Computed values

[r²SCAN] V2RuIrRh8 (space group C2/m), [100], [010] shear strain component = +3.6%: average nearest-neighbor distance = 2.628 Å, minimum distance from V to its nearest neighbors = 2.631 Å, longest V–X distance (X = first-shell neighbor) = 2.727 Å
[PBEsol] LiTiRhSn (space group F-43m), fixed LiZrRhSn cell: average nearest-neighbor distance = 2.771 Å, mean bond length between the Ti site and its 8 nearest neighbours = 2.771 Å
[HSE06] Cd4Mg3S2Se5 (space group R3m), +2.4% biaxial strain in the (11-20) plane (remark: doubtful: two programs disagree under PBEsol): average nearest-neighbor distance = 2.752 Å
[r²SCAN] Pd6Cu2B (space group Fm-3m), +3% (001) biaxial strain, out-of-plane dimension fixed: average nearest-neighbor distance = 2.236 Å, minimum distance from Cu to its nearest neighbors = 2.846 Å, longest Cu–X distance (X = first-shell neighbor) = 2.889 Å
[HSE06] ScAlBr6 (space group Fm-3m), fixed ScGaBr6 cell: average nearest-neighbor distance = 2.532 Å, mean bond length between the Al site and its 6 nearest neighbours = 2.513 Å
[r²SCAN] Ba4HgPb2 (space group R-3m), fixed Sr4HgPb2 cell: average nearest-neighbor distance = 3.491 Å, average Ba-site bond length (first coordination sphere) = 3.503 Å
[PBEsol] rosiaite-type lead metaantimonate, [1-100] axis strained by +1.5%, remaining dimensions unchanged: average nearest-neighbor distance = 2.075 Å, minimum distance from Pb to its nearest neighbors = 2.560 Å, longest Pb–X distance (X = first-shell neighbor) = 2.579 Å
[r²SCAN] strontium hexaboride (space group Pm-3m), [110] axis strained by -2.25%, remaining dimensions unchanged: average nearest-neighbor distance = 1.877 Å, minimum distance from B to its nearest neighbors = 1.678 Å, longest B–X distance (X = first-shell neighbor) = 1.751 Å
[r²SCAN] C40 TaSi2 (space group P6422), +2% uniaxial strain along [11-20], other dimensions held: average nearest-neighbor distance = 2.573 Å, minimum distance from Ta to its nearest neighbors = 2.609 Å, longest Ta–X distance (X = first-shell neighbor) = 2.878 Å
[HSE06] CsGaSe3 (space group Cc), [100], [010] shear strain component = +3%: average nearest-neighbor distance = 2.645 Å, minimum distance from Cs to its nearest neighbors = 3.698 Å, longest Cs–X distance (X = first-shell neighbor) = 4.086 Å
[PBEsol] IrMn (space group P4/mmm), [110], [001] shear strain component = +3.6%: average nearest-neighbor distance = 2.550 Å, minimum distance from Mn to its nearest neighbors = 2.550 Å, longest Mn–X distance (X = first-shell neighbor) = 2.660 Å
[r²SCAN] In5Al2N3P4 (space group R3m), fixed In5Al2N3As4 cell: average nearest-neighbor distance = 2.314 Å, mean bond length between the P site and its 4 nearest neighbours = 2.464 Å